Calculated properties

Crystal & Symmetry & Theory & Remark & Result & measured \\
\hline
monoclinic Ca₃P₂ & C2/m & r²SCAN and r²SCAN+rVV10 & - & electronic dielectric constant 6.33; ionic dielectric constant 9.31; refractive index 2.52; optical anisotropy Δn 0.075; normal-incidence reflectivity from ε∞ 0.186; electronic polarizability 20.5 Å³ per formula unit & - \\
orthorhombic Ti₂Mg₂BaO₇ & Imm2 & DFT-r2SCAN & has imaginary modes & electronic dielectric constant 4.62; refractive index 2.15; optical anisotropy Δn 0.148; normal-incidence reflectivity from ε∞ 0.133; electronic polarizability 18.0 Å³ per formula unit; highest longitudinal-optic (LO) polar mode frequency 783 cm^-1 & - \\
orthorhombic ZnCaGeO₄ & Cmcm & DFT-r2SCAN & - & electronic dielectric constant 3.37; ionic dielectric constant 5.53; refractive index 1.84; optical anisotropy Δn 0.091; normal-incidence reflectivity from ε∞ 0.087; electronic polarizability 9.43 Å³ per formula unit & - \\
monoclinic Nb₃LiO₈ & C2/c & DFT-r2SCAN & - & electronic dielectric constant 5.19; ionic dielectric constant 24.9; refractive index 2.28; optical anisotropy Δn 0.157; normal-incidence reflectivity from ε∞ 0.152; electronic polarizability 19.2 Å³ per formula unit & - \\
BaTiTeO6 & P312 & DFT-r2SCAN & - & electronic dielectric constant 3.70; ionic dielectric constant 9.10; refractive index 1.92; optical anisotropy Δn 0.251; normal-incidence reflectivity from ε∞ 0.100; electronic polarizability 15.4 Å³ per formula unit & - \\
Ca2MnZrO6 & P21/c & DFT-HSE06 & - & electronic dielectric constant 4.97; refractive index 2.23; optical anisotropy Δn 0.019; normal-incidence reflectivity from ε∞ 0.145; electronic polarizability 15.8 Å³ per formula unit & - \\
rhombohedral K₂GeI₆O₁₈ & R3̄ & DFT-HSE06 & - & electronic dielectric constant 3.71; refractive index 1.93; optical anisotropy Δn 0.010; normal-incidence reflectivity from ε∞ 0.100; electronic polarizability 46.4 Å³ per formula unit & - \\
cubic NiMgYbH₄ & P2₁3 & DFT-r2SCAN & - & electronic dielectric constant 11.0; ionic dielectric constant 30.9; refractive index 3.32; optical anisotropy Δn 0.000; normal-incidence reflectivity from ε∞ 0.288; electronic polarizability 13.2 Å³ per formula unit & - \\
rhombohedral Ga₃O₇P & R3m & DFT-HSE06 & - & electronic dielectric constant 3.09; refractive index 1.76; optical anisotropy Δn 0.013; normal-incidence reflectivity from ε∞ 0.076; electronic polarizability 11.9 Å³ per formula unit & - \\
Pb6(BAs4O16)(AsO4) & P-4 & DFT-r2SCAN & - & electronic dielectric constant 3.80; refractive index 1.95; optical anisotropy Δn 0.009; normal-incidence reflectivity from ε∞ 0.103; electronic polarizability 58.6 Å³ per formula unit; highest longitudinal-optic (LO) polar mode frequency 1009 cm^-1 & - \\
monoclinic WO₅Te & Cc & DFT-r2SCAN & - & electronic dielectric constant 5.07; ionic dielectric constant 13.8; refractive index 2.25; optical anisotropy Δn 0.208; normal-incidence reflectivity from ε∞ 0.148; electronic polarizability 13.6 Å³ per formula unit & - \\
cubic perovskite CaCsH₃ & - & DFT-HSE06 & - & electronic dielectric constant 3.20; refractive index 1.79; optical anisotropy Δn 0.000; normal-incidence reflectivity from ε∞ 0.080; electronic polarizability 9.84 Å³ per formula unit & - \\
trigonal Fe₂NaK₃O₈ & P3̄m1 & DFT-HSE06 & - & electronic dielectric constant 2.83; refractive index 1.68; optical anisotropy Δn 0.006; normal-incidence reflectivity from ε∞ 0.065; electronic polarizability 19.5 Å³ per formula unit & - \\
tetragonal BeCd₃S₄ & I4̄2m & DFT-r2SCAN & - & electronic dielectric constant 5.43; ionic dielectric constant 3.64; refractive index 2.33; optical anisotropy Δn 0.021; normal-incidence reflectivity from ε∞ 0.159; electronic polarizability 25.1 Å³ per formula unit & - \\
orthorhombic VBiCa₂O₆ & Cmc2₁ & DFT-HSE06 & - & electronic dielectric constant 3.67; refractive index 1.92; optical anisotropy Δn 0.156; normal-incidence reflectivity from ε∞ 0.099; electronic polarizability 16.5 Å³ per formula unit & - \\
monoclinic La₂OS₂ & P2₁/c & DFT-r2SCAN & - & electronic dielectric constant 5.74; ionic dielectric constant 13.4; refractive index 2.40; optical anisotropy Δn 0.067; normal-incidence reflectivity from ε∞ 0.169; electronic polarizability 16.7 Å³ per formula unit & - \\
tetragonal LaCs₃I₆ & P4₂/m & DFT-HSE06 & - & electronic dielectric constant 3.34; refractive index 1.83; optical anisotropy Δn 0.012; normal-incidence reflectivity from ε∞ 0.086; electronic polarizability 50.2 Å³ per formula unit & - \\
inverse spinel MgGa2O4 & Imma & DFT-HSE06 & - & electronic dielectric constant 3.44; refractive index 1.85; optical anisotropy Δn 0.003; normal-incidence reflectivity from ε∞ 0.090; electronic polarizability 7.57 Å³ per formula unit & MgGa2O4 (spinel, Fd-3m): refractive index = 1.88 (single crystal, at 600 nm, ellipsometry) \\
rhombohedral SrBaNF & R3m & DFT-HSE06 & - & electronic dielectric constant 4.40; refractive index 2.10; optical anisotropy Δn 0.291; normal-incidence reflectivity from ε∞ 0.125; electronic polarizability 10.5 Å³ per formula unit & - \\
orthorhombic Y₂Te₃ & Fddd & r²SCAN and r²SCAN+rVV10 & - & electronic dielectric constant 8.23; ionic dielectric constant 8.25; refractive index 2.87; optical anisotropy Δn 0.034; normal-incidence reflectivity from ε∞ 0.233; electronic polarizability 29.2 Å³ per formula unit & - \\
TaRhGe & F-43m & DFT-HSE06 & - & electronic dielectric constant 16.4; refractive index 4.05; optical anisotropy Δn 0.000; normal-incidence reflectivity from ε∞ 0.365; electronic polarizability 10.4 Å³ per formula unit & - \\
KCuCrF6 & P21/c & r²SCAN+U and HSE06 & - & electronic dielectric constant 2.26; ionic dielectric constant 5.61; refractive index 1.50; optical anisotropy Δn 0.026; normal-incidence reflectivity from ε∞ 0.041; electronic polarizability 8.56 Å³ per formula unit & - \\
Mg14FeVO16 & Pmmm & DFT-HSE06 & - & electronic dielectric constant 3.23; refractive index 1.80; optical anisotropy Δn 0.033; normal-incidence reflectivity from ε∞ 0.081; electronic polarizability 30.7 Å³ per formula unit & - \\
monoclinic SrAsS₃ & P2₁/c & r²SCAN and r²SCAN+rVV10 & - & electronic dielectric constant 5.15; ionic dielectric constant 3.97; refractive index 2.27; optical anisotropy Δn 0.051; normal-incidence reflectivity from ε∞ 0.151; electronic polarizability 17.3 Å³ per formula unit & - \\